DFT results

Crystal	Space group	Theory	Incompressibility [GPa]
Lu2Co(SO4)2(TeO3)2	P-1	r2SCAN+U	45